DFT results

A surface Ga atom (bonded to 3 O, and to F of the adsorbate; 1.3 Å below the adsorbate-free surface's top heavy atom) beside reacted F2 (split into F (on Ga and Zn) and F (on Ga)) on amorphous InGaZnO$_4$ surface at a coverage of 6.9 OH per nm² (coverage 0.86 per nm²) was studied in r2SCAN ΔSCF on r2SCAN+rVV10 geometries (remark: its lab check passed, but had no case like this; one small patch, and a learned potential made the glass; the surface is metastable, as it has a lower form; other products may be lower), where its Ga 2p3/2 binding energy shift relative to the substrate peak equals 0.79 eV, its Ga 2p3/2 XPS shift due to initial-state effects, measured from the substrate's own peak equals 0.17 eV and its Ga 2p3/2 XPS shift due to final-state effects, measured from the substrate's own peak equals 0.62 eV.
A surface Ga atom (bonded to 3 As and S; 1.5 Å below the surface's top heavy atom; one of 8 alike) of GaAs(100)-(2×2), ending in As-S pairs was studied in PBEsol ΔSCF on r2SCAN+rVV10 geometries (remark: its lab check passed, but had no case like this), where its Ga 2p3/2 binding energy shift relative to the substrate peak equals 0.15 eV.
Within HSE06 ΔSCF on r2SCAN+rVV10 geometries, a surface Ga atom (bonded to 3 O, and to O of the adsorbate; 0.1 Å below the adsorbate-free surface's top heavy atom; Ga-O 1.81 to 1.87 Å, Ga-adsorbate O 1.87 Å) beside reacted acetic acid (split into C2H3O2 (on Ga) and H (on O)) on beta-Ga$_2$O$_3$ (010) (clean surface) (coverage 0.73 per nm²) (remark: its lab check passed, but had no case like this; the surface is metastable, as it has a lower form; other products may be lower) is found to have a Ga 2p3/2 binding energy shift relative to the substrate peak of 0.76 eV.
A surface Ga atom (bonded to 3 N, and to C of the adsorbate; 0.2 Å above the adsorbate-free surface's top heavy atom) beside reacted InMe3 (split into CH3In (on Ga and N), CH3 (on N) and CH3 (on Ga)) on bare GaN(10-10) (coverage 1.01 per nm²) was studied in HSE06 ΔSCF on r2SCAN+rVV10 geometries (remark: its lab check passed, but had no case like this; other products may be lower), where its Ga 2p3/2 binding energy shift relative to the substrate peak equals -0.55 eV.
A Ga atom (bonded to 3 C, and to O of the surface) of intact adsorbed GaMe3 on a-Al$_2$O$_3$ with F coverage of 7.2 nm⁻² (coverage 0.90 per nm²) was studied in HSE06 ΔSCF on r2SCAN+rVV10 geometries (remark: not checked against measurements; one small patch, and a learned potential made the glass; the surface is metastable, as it has a lower form; at best metastable, as a reacted form is lower; a bond of the surface opens), where its Ga 2p3/2 binding energy shift relative to Ga bonded to 3 C in gas-phase trimethylgallium equals 0.96 eV.
A Ga atom (in CH4GaO; bonded to O and C, and to 2 O of the surface) of the adsorbed product of the step O-GaMe2* + H2O → O-GaMe(OH)* + CH4 (earlier: GaMe3 binds at O-H and loses Me as CH4) on α-cristobalite SiO$_2$(101) with 4.9 Q³ silanols/nm² (coverage 0.61 per nm²) was studied in HSE06 ΔSCF on r2SCAN+rVV10 geometries (remark: not checked against measurements; the product may have lower forms), where its Ga 2p3/2 binding energy shift relative to Ga bonded to 3 C in gas-phase trimethylgallium equals 0.57 eV.
A Ga atom (bonded to 3 C, and to O of the surface) of intact adsorbed GaEt3 on Si(100)-(2×1), with one OH and one H on each dimer, and every OH on the same side of the row (coverage 0.85 per nm²) was studied in r2SCAN ΔSCF on r2SCAN+rVV10 geometries (remark: not checked against measurements), where its core-level Ga 2p3/2 binding-energy shift (relative to Ga bonded to 3 C in gaseous GaEt3) equals -2.11 eV, its initial-state part of the Ga 2p3/2 shift (relative to Ga bonded to 3 C in gaseous GaEt3) equals -0.83 eV and its final-state (screening) part of the Ga 2p3/2 shift (relative to Ga bonded to 3 C in gaseous GaEt3) equals -1.28 eV.